CaBi<sub>2</sub>Ta<sub>2</sub>O<sub>9</sub> [Cmc2<sub>1</sub>], Bi on the Ca site (BiCa), growth conditions giving the lowest defect formation energy by r2SCAN with HSE06 band edges (remark: further charges may be stable) => formation energy with Fermi level in mid gap -0.46 eV
Ca<sub>2</sub>Ge<sub>7</sub>O<sub>16</sub> [P-4b2], Ge-site Sb (SbGe), 8i site at (0.07, 0.19, 0.49), under the growth conditions most favorable for the defect by r2SCAN with HSE06 band edges (remark: further charges may be stable) => formation energy with Fermi level in mid gap 0.31 eV
Al<sub>7</sub>BN<sub>8</sub> [Cm], N on the B site (NB), growth conditions giving the lowest defect formation energy by r2SCAN with HSE06 band edges => formation energy with Fermi level in mid gap 6.10 eV
InGa3N4 [P-43m], Si on Ga's site, in equilibrium with the phases into which the crystal would decompose by r2SCAN with HSE06 band edges (remark: further charges may be stable) => formation energy with Fermi level in mid gap -0.53 eV